DFT results

According to r2SCAN+rVV10, GaS monolayer/graphite has an unrelaxed separation energy per unit area of 0.285 J m-2, an equilibrium interlayer distance d_eq of 3.41 Å, a contact work function of 4.34 eV and a vacuum level (VL) shift due to the added sheet of 0.201 eV.